First-principles data

Ir(cyclo[CCHCHCHCH])(C2H4)2 adsorbed on Si-terminated IrSi(011) (axes b < a < c) by rev-vdW-DF2 -> shortest bond from adsorbate Ir to surface Si 2.42 Å, shortest bond from adsorbate Ir to surface Ir 2.72 Å, shortest bond from adsorbate C to surface Si 1.91 Å, shortest bond from adsorbate C to surface Ir 2.17 Å, longest Ir-C bond length within the adsorbate 2.15 Å, longest C-C bond length within the adsorbate 1.54 Å